{"formula": "a-InGaZnO4", "case": "In atom (neighbours O at 2.10, 2.15, 2.18, 2.23, 2.24 and 2.34 Å; nearest metal Ga at 2.98 Å; 4.17 Å from the defect) at interstitial H (charge 0; as H on metal; nearest metals Zn at 1.7 Å, In at 1.9 Å, Ga at 2.8 Å, Zn at 2.8 Å and In at 2.9 Å)", "xc": "HSE06 on r2SCAN geometries", "remark": "a learned potential made the glass; the structure isn't a minimum in HSE06; this form is never the stable one in HSE06", "s-projected atomic spin population (PAW sphere) [electrons]": -0.001, "p component of the local spin magnetization in the PAW sphere [electrons]": -0.001, "local d spin magnetization in the PAW sphere [electrons]": 0.000}